1. CaLaAg (I4mm): DFT-r2SCAN electrons per atom (filled shells, La 5d) 2.5, band centre from the Fermi level (filled shells, La 5d) -1.09 eV, electrons per atom (filled shells, La 4f) 0.1, band centre from the Fermi level (filled shells, La 4f) -1.16 eV, electrons per atom (filled shells, Ag 4d) 9.8, band centre from the Fermi level (filled shells, Ag 4d) -5.06 eV
2. FrK₃I₄ (P2/c): r²SCAN+rVV10 electrons per atom (filled shells, K 3p) 6.0, band centre from the valence band top (filled shells, K 3p) -12.34 eV, electrons per atom (filled shells, I 5p) 5.7, band centre from the valence band top (filled shells, I 5p) -0.50 eV
3. Cr2(PO4)Br (P21/c): r²SCAN+U electrons per atom (filled shells, Br 4p) 5.5, band centre from the valence band top (filled shells, Br 4p) -2.91 eV
4. MgRuSn (I4mm): DFT-r2SCAN electrons per atom (filled shells, Ru 4d) 7.8, band centre from the Fermi level (filled shells, Ru 4d) -2.28 eV, electrons per atom (filled shells, Sn 5s) 1.5, band centre from the Fermi level (filled shells, Sn 5s) -8.09 eV, electrons per atom (filled shells, Sn 5p) 3.0, band centre from the Fermi level (filled shells, Sn 5p) -3.77 eV
5. MoO₂(OH)₂·H₂O (Pc): r²SCAN+rVV10 electrons per atom (filled shells, Mo 4d) 3.4, band centre from the valence band top (filled shells, Mo 4d) -4.01 eV, electrons per atom (filled shells, O 2p) 4.8, band centre from the valence band top (filled shells, O 2p) -2.54 eV, electrons per atom (filled shells, H 1s) 0.3, band centre from the valence band top (filled shells, H 1s) -5.96 eV
6. TaFeCo (Imma): DFT-r2SCAN electrons per atom (filled shells, Ta 5d) 4.1, band centre from the Fermi level (filled shells, Ta 5d) -2.65 eV, electrons per atom (filled shells, Fe 3d) 6.7, band centre from the Fermi level (filled shells, Fe 3d) -2.91 eV, electrons per atom (filled shells, Co 3d) 7.8, band centre from the Fermi level (filled shells, Co 3d) -2.54 eV
7. AgNbO(SeO₃)₂ (Cmcm): r²SCAN+rVV10 electrons per atom (filled shells, Ag 4d) 9.9, band centre from the valence band top (filled shells, Ag 4d) -1.46 eV, electrons per atom (filled shells, Nb 4d) 2.5, band centre from the valence band top (filled shells, Nb 4d) -5.17 eV, electrons per atom (filled shells, Se 4p) 2.0, band centre from the valence band top (filled shells, Se 4p) -5.91 eV
8. KFe₂Mo₂O₁₀H₃ (C2/m): r²SCAN+U electrons per atom (filled shells, K 3p) 6.0, band centre from the valence band top (filled shells, K 3p) -12.59 eV, electrons per atom (filled shells, Fe 3d) 6.1, band centre from the valence band top (filled shells, Fe 3d) -3.30 eV, electrons per atom (filled shells, Mo 4d) 3.4, band centre from the valence band top (filled shells, Mo 4d) -5.68 eV